Simulation summary

compound  case  functional  remark  bond dissociation energy at 0 K [eV]
gas-phase dissociation Mo(MeCp) → Mo + MeCp  -  ωB97M-V//ωB97X-D3(BJ)  not checked against measurements  2.23
the gas-phase dissociation GeH(SiH3) → Ge(SiH3) + H  -  r2SCAN-D4//ωB97X-D3(BJ)  not checked against measurements  2.82
dissociation of CrF3 into CrF2 and F in the gas phase  -  r2SCAN-D4//ωB97X-D3(BJ)  not checked against measurements  4.86
gas-phase dissociation HfI(NMe2)2 → HfI(NMe2) + NMe2  -  ωB97M-V//ωB97X-D3(BJ)  not checked against measurements  3.90
gas-phase dissociation thd → (CH3)3CCCHC(O)C(CH3)3 + O  parent molecule: the neutral radical of the 2,2,6,6-tetramethyl-3,5-heptanedionato ligand  ωB97M-V//ωB97X-D3(BJ)  not checked against measurements  5.41
gas-phase dissociation SiH3(OiPr) → SiH2(OiPr) + H  -  PBE0-D3(BJ)//ωB97X-D3(BJ)  not checked against measurements  3.70
gas-phase dissociation SnCl4(OMe2) → SnCl3(OMe2) + Cl  -  ωB97M-V//ωB97X-D3(BJ)  not checked against measurements  3.48
dissociation of RhI(CO)3 into Rh(CO)3 and I in the gas phase  -  r2SCAN-D4//ωB97X-D3(BJ)  not checked against measurements  2.70
dissociation of SnH3Br into SnH3 and Br in the gas phase  -  ωB97M-V//ωB97X-D3(BJ)  not checked against measurements  3.33
In(NCO) → In + NCO (gas phase)  -  ωB97M-V//ωB97X-D3(BJ)  not checked against measurements  4.13
gas-phase dissociation EtNH2 → CH3CHNH2 + H  parent molecule: ethylamine  PBE0-D3(BJ)//ωB97X-D3(BJ)  not checked against measurements  3.68
dissociation of CHF2CHF2 into CHF2CF2 and H in the gas phase  parent molecule: 1,1,2,2-tetrafluoroethane  CCSD(T)//ωB97X-D3(BJ)  not checked against measurements  4.42
gas-phase dissociation disilazane → SiH3NHSiH2 + H  -  B2GP-PLYP-D3(BJ)//ωB97X-D3(BJ)  not checked against measurements  3.78
the gas-phase dissociation Sn(NH2)4 → Sn(NH2)3 + NH2  -  r2SCAN-D4//ωB97X-D3(BJ)  not checked against measurements  2.78
reaction NiO(g) → Ni(g) + O(g)  -  r2SCAN-D4//ωB97X-D3(BJ)  not checked against measurements; the double hybrid and the other functionals disagree; an electronic state is unsure  4.29
SeH(CF3) → SeH + CF3 (gas phase)  -  r2SCAN-D4//ωB97X-D3(BJ)  not checked against measurements  2.59